We ran PBEsol on InBN2 (P3m1) (remark: without LO-TO splitting) and found that its highest optical phonon frequency at Γ is 1136 1/cm.